Calculated properties

La₂CdSe₄ [I4̄2d] was studied in r²SCAN+rVV10, where its V/N equals 26.1 Å3/atom.
Within DFT-r2SCAN, the (210) surface of BaPtP [P213] is found to have an E_surf of 0.72 J/m².
B2 LiMg [Pm-3m] was studied in DFT-PBEsol, where its formation energy per atom equals -0.06 eV/atom.
RbZnScF6 [F-43m] was studied in DFT-HSE06, where its computed band-gap energy equals 8.77 eV.
CeCu₂O₃ [P6₃cm] was studied in DFT-r2SCAN, where its V/N equals 15.9 Å3/atom.
Within DFT-r2SCAN, LiMg3 [P4/mmm] is found to have a formation energy per atom of -0.04 eV/atom.
a 8 µm thick, 3×10¹⁶ cm⁻³ doped wurtzite GaN drift region was studied in DFT-PBEsol, where its mixing energy relative to the binary end members equals 0.0 meV atom⁻¹.
the Si supercell with 1 Si removed and 2 O and 1 S inserted (q = +2, structure 892112) was studied in PBEsol, where its relative energy (starting structure = 0) equals -0.74 eV.